With rev-vdW-DF2, we obtain for the band of the Si-O stretch of OH bonded to Si (mixed with the motion of the slab's own bonds; the higher in wavenumber of 2 such; one mode per cell) at the reacting site after the step O-HfI3* + H2S → O-HfI2(SH)* + HI (earlier: HfI4 binds at O-H and loses I as HI) on OH-terminated α-cristobalite SiO2(101) with 4.9 single Si-OH groups per nm² (1.6 nm² cell) (remark: such values missed their lab check in r2SCAN+rVV10; the product may have lower forms) a harmonic wavenumber of 957 cm-1.